Q: What does r²SCAN give for HeAlF3 (Pm-3m)?
A: The electronic dielectric permittivity ε$_{el}$ (r2SCAN meta-GGA) is 1.91.

Task: estimate the r²SCAN result for Cs$_{2}$PoI$_{6}$ (Fm$\bar{3}$m).
Answer: electronic dielectric permittivity ε$_{el}$ (r2SCAN meta-GGA) 4.85

Q: What does r²SCAN give for scheelite-type NaIO4 (I41/a)?
A: The electronic dielectric permittivity ε$_{el}$ (r2SCAN meta-GGA) is 2.99.

Task: estimate the r²SCAN result for SrCuScSe$_{3}$ (Cmcm).
Answer: electronic dielectric permittivity ε$_{el}$ (r2SCAN meta-GGA) 7.72